DFT results

Within r2SCAN, S-site P (next to 2 Sn and 1 Ti) in TiSn3S8 (space group R-3m, #166) (1 out of 16) is found to have a substitution energy of 2.19 eV.